With ωB97M-V//ωB97X-D3(BJ), we obtain for gaseous SiH2Cl (name: chlorosilyl radical) (remark: not checked against measurements) an ionization energy without geometry relaxation of 8.71 eV, a VEA of 1.18 eV and a vertical detachment energy of the anion of 2.54 eV.
With r2SCAN-D4//ωB97X-D3(BJ), we obtain for gaseous MeNHNH2 (name: methylhydrazine) (remark: this method's mean absolute error is over its lab check's limit) an ionization energy without geometry relaxation of 9.13 eV.
With CCSD(T)//ωB97X-D3(BJ), we obtain for gaseous PH2(NHMe) (name: (methylamino)phosphine) (remark: not checked against measurements) an ionization energy without geometry relaxation of 9.41 eV and a first adiabatic ionization energy of 8.25 eV.
With r2SCAN-D4//ωB97X-D3(BJ), we obtain for gaseous EtCOOH (name: propionic acid) (remark: this method's mean absolute error is over its lab check's limit) an ionization energy without geometry relaxation of 10.36 eV.